## V5Mo3 in P4/mmm, (110) surface, 8.5 Å film
MACE-MPA-0 (machine-learned potential) results
E_surf: 2.7 J m⁻²

## CrMoNb6(1 0 0) slab in I4/mmm, no. 139, 4.5 Å film
r²SCAN results
remark: doubtful: the cells may be in different spin or electronic states, so their differences needn't come from the stated change
E_surf: 2.4 J m⁻²

## Sc6SbAs3S2 in P-1, no. 2, Y(Sc) (next to 3 As, 2 S and 1 Sb), 1 in 18
PBEsol results
ΔE_sub: -0.2 eV

## NaBTiO4 in I-4
MACE-MPA-0 (machine-learned potential) results
lowest optical phonon frequency at Γ (imaginary shown as negative): 115.0 1/cm